compound	space group	system	functional	remark	result
tetragonal GdOsIrSi2 (gadolinium osmium iridium silicide)	I-4m2	-	DFT (r2SCAN)	-	EFG V_zz (Os) 6.16 ×10²¹ V/m²; EFG asymmetry parameter η at the Os site 0.00
triclinic C14H15F6IrO	P-1	193Ir Mössbauer spectrum	r2SCAN+rVV10	-	Ir quadrupole splitting -3.26 mm/s; EFG V_zz (Ir) -21.0 ×10²¹ V/m²; EFG asymmetry parameter η at the Ir site 0.18
hexagonal LaCuSi (lanthanum copper silicide)	P6_3/mmc	CB electrons	r2SCAN with spin–orbit coupling	The undoped crystal's own electrons and holes change the coefficient by 10 μV/K or more up to 10²¹ per cm³ at 300 K, up to 10²¹ at 600 K and up to 10²¹ at 900 K, and the second set's often at heavier doping and lower temperature too. Those values hang on the overlap, and on giving electrons and holes the same relaxation time. r2SCAN can close a real gap. HSE06 gives these bands no gap	thermoelectric power (TEP) at room temperature with doping of 1e+18 per cubic centimetre -9 μV/K; thermoelectric power (TEP) at room temperature with doping of 1e+19 per cubic centimetre -9 μV/K
orthorhombic Zr8Fe3Cu intermetallic	C222	-	DFT (r2SCAN)	-	Curie temp. 296 K; magnetic transition temperature from mean-field theory (MFT) 374 K; Curie–Weiss temperature 365 K; spin-wave bandwidth 242 meV; stiffness constant D in the magnon dispersion E = Dq² 705 meV Å²; micromagnetic exchange constant 5.2 pJ/m
junction between Ge and In0.0625Ga0.9375P0.6875Sb0.3125, coherently strained to (110)-oriented Ge	-	-	HSE06 with spin–orbit coupling	-	calculated energy gap of In0.0625Ga0.9375P0.6875Sb0.3125 1.470 eV
monoclinic Ba6PdAs2 (barium palladium arsenide)	C2/m	-	r2SCAN+rVV10	-	worst-axis ρ_0λ 693 ×10⁻¹⁶ Ω m²
trigonal Ge1 Ir1 Ni1 O6	P-31c	-	r2SCAN+U	-	EFG V_zz (Ir) 7.59 ×10²¹ V/m²; EFG asymmetry parameter η at the Ir site 0.08; magnitude of the Ir quadrupole coupling constant 150 MHz; highest Ir NQR frequency 74.9 MHz
monoclinic Fe6Al5Ge (iron aluminum germanide)	P2/m	-	DFT (r2SCAN)	-	E_f -0.16 eV/atom
NiPtCu	P4/nmm	-	r2SCAN with spin–orbit coupling	-	orbital magnetic moment of platinum with spins along c 0.039 μB; Ni orbital magnetic moment (spin quantization axis along a) 0.042 μB; Pt orbital magnetic moment (spin quantization axis along a) 0.046 μB
CaBiO3	C2/m	-	r2SCAN shifted to the HSE06 gap	-	α_dir(589 nm) 6.5 per μm
In2IrO6	P42/mnm	-	DFT (r2SCAN)	-	one-dimensional r.m.s. amplitude of vibration of indium atoms at 0 K 0.034 angstrom; one-dimensional r.m.s. amplitude of vibration of iridium atoms at 0 K 0.025 angstrom; one-dimensional r.m.s. amplitude of vibration of oxygen atoms at 0 K 0.056 angstrom
film of Sb(0001) on Sr-terminated SrVO3(001)	-	-	r2SCAN+rVV10	-	film–substrate separation 3.29 angstrom
orthorhombic Y2Au intermetallic	Cmc2_1	197Au Mössbauer spectrum	DFT (r2SCAN)	-	Au quadrupole splitting 2.24 mm/s; EFG V_zz (Au) 19.7 ×10²¹ V/m²; EFG asymmetry parameter η at the Au site 0.68
tetragonal MoPt6Ag intermetallic	P4/mmm	-	DFT (r2SCAN)	-	compression modulus 248 GPa
monoclinic Y5Ir2O12 (yttrium iridium oxide)	C2/m	-	DFT (r2SCAN)	-	EFG V_zz (Ir) -16.3 ×10²¹ V/m²; EFG asymmetry parameter η at the Ir site 0.49; magnitude of the Ir quadrupole coupling constant 323 MHz; highest Ir NQR frequency 168 MHz
monoclinic Ni2 O16 P5	P2/c	-	r2SCAN+U	-	55 component of the elastic stiffness tensor in Voigt notation 38.3 GPa; 66 component of the elastic stiffness tensor in Voigt notation 42.2 GPa; 15 component of the elastic stiffness tensor in Voigt notation 1.4 GPa; 25 component of the elastic stiffness tensor in Voigt notation -1.2 GPa
tetragonal Sc2CoInC (scandium cobalt indium carbide)	P4/mmm	-	r2SCAN with spin–orbit coupling	-	orbital magnetic moment of scandium with spins along c 0.006 μB
monoclinic Sr2Ca3Ga2 intermetallic	C2/m	-	DFT (r2SCAN)	-	average Bader volume per Sr atom 27.7 Å³; average Bader volume per Ca atom 25.5 Å³; average Bader volume per Ga atom 59.0 Å³
tetragonal Ti3Rh2Pt intermetallic	P4/mmm	-	DFT (r2SCAN)	-	maximum spin wave speed c_max 7.5 km s⁻¹
hexagonal Mn2Si (manganese silicide)	P-62m	-	r2SCAN with spin–orbit coupling	-	magneto-crystalline anisotropy energy density K_MCA 0.065 MJ/m³; MAE 0.0079 meV per magnetic atom; magnetocrystalline anisotropy field μ₀H_A 0.092 T; magnetic hardness parameter κ 0.16; theoretical maximum energy product 123 kJ/m³
monoclinic Fe2Co3Pt2 intermetallic	C2/m	-	DFT (r2SCAN)	-	EFG V_zz (Pt) -3.39 ×10²¹ V/m²; EFG asymmetry parameter η at the Pt site 0.74
orthorhombic Ta2RhAu intermetallic	Pmmm	197Au Mössbauer spectrum	DFT (r2SCAN)	-	Au quadrupole splitting 2.18 mm/s; EFG V_zz (Au) 17.9 ×10²¹ V/m²; EFG asymmetry parameter η at the Au site 0.97
monoclinic As1 Ba1 S2	P2_1/c	-	HSE06 with spin–orbit coupling	-	ratio of electrical conductivity to relaxation time along the highest-conductivity axis at 900 K without doping 0.00010 ×10¹⁸ per Ω m s; second-largest principal value of intrinsic σ/τ at 900 K 4.8e-05 ×10¹⁸ per Ω m s; undoped σ/τ along the least conducting axis at 900 K 2e-05 ×10¹⁸ per Ω m s
tetragonal CaAu2InAl intermetallic	P4/nmm	-	DFT (r2SCAN)	-	A^U 0.67